First-principles data

CuNi3Rh3 (#8) / SevenNet-l3i5 (machine-learned potential) (remark: without LO-TO splitting) / highest-frequency Γ mode without LO–TO splitting 252 1/cm